compound  system  functional  remark  result
MoO2Cl2* dissociation to MoOCl2* + O* at the (321) surface of molybdenum  -  optB88-vdW//rev-vdW-DF2  the same calculation in rev-vdW-DF2 missed its lab check; it probably has a faster way to split  activation energy from the adsorbed reactant 0.29 eV; ETS relative to the gas-phase reactant -5.80 eV
the reaction RuO* → Ru* + O* on Ru(0001)  -  rev-vdW-DF2  this method missed its lab check  activation energy from the adsorbed reactant 0.33 eV
the reaction Rh(acac)2* → Rh(acac)* + acac* on Rh(211)  acac: acetylacetonate  rev-vdW-DF2  this method missed its lab check  activation energy from the adsorbed reactant 0.42 eV
HCOO* dissociation to HCO* + O* at the (211) surface of iridium  -  r2SCAN+rVV10//rev-vdW-DF2  the same calculation in rev-vdW-DF2 missed its lab check  activation energy from the adsorbed reactant 1.38 eV
hydrogen transfer from adsorbed SiH3Cl to the Si-terminated TiSi(210) surface (b < c < a setting) to form adsorbed SiH2Cl  -  RPBE//rev-vdW-DF2  -  activation energy from the adsorbed reactant 0.16 eV; ETS relative to the gas-phase reactant -0.36 eV
reaction CH3CH2CH2(a) → CH3CH2CH(a) + H(a) on Al-terminated γ-TiAl(110)  -  optB88-vdW//rev-vdW-DF2  the same calculation in rev-vdW-DF2 missed its lab check  activation energy from the adsorbed reactant 0.84 eV
loss of one H atom from adsorbed CHNH to the surface, forming HCN* and H*, on Al-terminated Al3Ta(110)  -  optB88-vdW//rev-vdW-DF2  the same calculation in rev-vdW-DF2 missed its lab check  activation energy from the adsorbed reactant 1.53 eV
surface reaction SiHN(CH3)2_ads → SiN(CH3)2_ads + H_ads on C54-type TiSi2(131) terminated by both Si and Ti atoms (axis convention a < b < c)  -  rev-vdW-DF2  this method missed its lab check  activation energy from the adsorbed reactant 0.49 eV